Calculated properties

We ran hybrid DFT (HSE06) on Ti3V2Sb(PO4)6 (space group #146) and found that its largest sphere-integrated V moment magnitude is 2.37 Bohr magnetons and its largest sphere-integrated Ti moment magnitude is 0.70 Bohr magnetons.